Calculated properties

low-density amorphous structure of InGaZnO4 at 4.75 grams per cubic centimetre, Zn atom (bonded to 4 O; 3.01 Å from the defect) at an O vacancy holding two H (charge 0; as two H on metals; the missing O was bonded to 1 In and 3 Zn; nearest metals Zn at 1.9 Å, In at 2.0 Å, Zn at 2.1 Å, Zn at 2.9 Å and Zn at 3.1 Å) by LAK on r2SCAN geometries (remark: such values missed their lab check; a learned potential made the glass) => ⁶⁷Zn quadrupolar coupling constant C_Q 9.2 MHz